Simulation summary

* amorphous InGaZnO4 of low density (5.53 g/cm³), 12 non-hydroxyl O atoms (those within 4 Å of the defect) at interstitial H (charge +1; as a hydroxyl; nearest metals Ga at 2.4 Å, Ga at 2.6 Å, Zn at 2.6 Å, Zn at 2.9 Å and Ga at 3.0 Å): r²SCAN (remark: not checked against measurements; a learned potential made the glass; without the cell's charged background, about 0.2 eV higher per unit of positive charge) average initial-state O 1s BE shift vs. the same atoms in the defect-free cell 0.17 eV